Calculated properties

crystal & symmetry & theory & result \\
\hline
SrNaP & P-62m & PBEsol, with HSE06's band energies & weighted electron mobility μ(m*$_{DOS}$/m$_e$)^(3/2) 21 cm² V⁻¹ s⁻¹; electron mobility along the c axis of a tetragonal, trigonal or hexagonal crystal 260 cm² V⁻¹ s⁻¹; valley factor (electrons) 0.90 \\
MgMoN2 & P63/mmc & PBEsol, with HSE06's band energies & weighted electron mobility μ(m*$_{DOS}$/m$_e$)^(3/2) 790 cm² V⁻¹ s⁻¹; weighted hole mobility μ(m*$_{DOS}$/m$_e$)^(3/2) 190 cm² V⁻¹ s⁻¹; hole mobility perpendicular to the c axis in a tetragonal, trigonal or hexagonal crystal 750 cm² V⁻¹ s⁻¹; electron mobility along the c axis of a tetragonal, trigonal or hexagonal crystal 0.0 cm² V⁻¹ s⁻¹; ambipolar mobility μ$_a$ 265 cm² V⁻¹ s⁻¹ \\
1T-GeS2 & P-3m1 & PBEsol, with HSE06's band energies & weighted electron mobility μ(m*$_{DOS}$/m$_e$)^(3/2) 180 cm² V⁻¹ s⁻¹; electron mobility along the c axis of a tetragonal, trigonal or hexagonal crystal 35 cm² V⁻¹ s⁻¹ \\
MgCu$_2$SiTe$_4$ & I-42m & PBEsol, with HSE06's band energies & weighted electron mobility μ(m*$_{DOS}$/m$_e$)^(3/2) 160 cm² V⁻¹ s⁻¹; electron mobility along the c axis of a tetragonal, trigonal or hexagonal crystal 260 cm² V⁻¹ s⁻¹ \\
InCd$_2$NaTe$_4$ & I-42m & PBEsol, with HSE06's band energies & weighted electron mobility μ(m*$_{DOS}$/m$_e$)^(3/2) 33 cm² V⁻¹ s⁻¹; electron mobility along the c axis of a tetragonal, trigonal or hexagonal crystal 660 cm² V⁻¹ s⁻¹ \\
InGeO$_3$ & P-31m & PBEsol, with HSE06's band energies & weighted electron mobility μ(m*$_{DOS}$/m$_e$)^(3/2) 35 cm² V⁻¹ s⁻¹; electron mobility μ$_e$ in the [001] direction 280 cm² V⁻¹ s⁻¹ \\
HfSrN$_2$ & P4/nmm & PBEsol, with HSE06's band energies & weighted electron mobility μ(m*$_{DOS}$/m$_e$)^(3/2) 77 cm² V⁻¹ s⁻¹; electron mobility along the c axis of a tetragonal, trigonal or hexagonal crystal 0.0 cm² V⁻¹ s⁻¹ \\
calcite-type ScBO$_3$ & - & PBEsol, with HSE06's band energies & weighted electron mobility μ(m*$_{DOS}$/m$_e$)^(3/2) 100 cm² V⁻¹ s⁻¹; electron mobility along the c axis of a tetragonal, trigonal or hexagonal crystal 20 cm² V⁻¹ s⁻¹ \\
BaZnO2 & P3121 & PBEsol, with HSE06's band energies & weighted electron mobility μ(m*$_{DOS}$/m$_e$)^(3/2) 16 cm² V⁻¹ s⁻¹; electron mobility along the c axis of a tetragonal, trigonal or hexagonal crystal 73 cm² V⁻¹ s⁻¹ \\
TiSrN$_2$ & P4/nmm & PBEsol, with HSE06's band energies & weighted electron mobility μ(m*$_{DOS}$/m$_e$)^(3/2) 180 cm² V⁻¹ s⁻¹; electron mobility along the c axis of a tetragonal, trigonal or hexagonal crystal 1 cm² V⁻¹ s⁻¹ \\
wurtzite BeO & P6$_3$mc & PBEsol, with HSE06's band energies & weighted electron mobility μ(m*$_{DOS}$/m$_e$)^(3/2) 200 cm² V⁻¹ s⁻¹; electron mobility along the c axis of a tetragonal, trigonal or hexagonal crystal 450 cm² V⁻¹ s⁻¹ \\
ZnCdSe$_2$ & P-4m2 & PBEsol, with HSE06's band energies & weighted electron mobility μ(m*$_{DOS}$/m$_e$)^(3/2) 35 cm² V⁻¹ s⁻¹; weighted hole mobility μ(m*$_{DOS}$/m$_e$)^(3/2) 28 cm² V⁻¹ s⁻¹; hole mobility perpendicular to the c axis in a tetragonal, trigonal or hexagonal crystal 72 cm² V⁻¹ s⁻¹; electron mobility along the c axis of a tetragonal, trigonal or hexagonal crystal 800 cm² V⁻¹ s⁻¹; ambipolar mobility μ$_a$ 120 cm² V⁻¹ s⁻¹ \\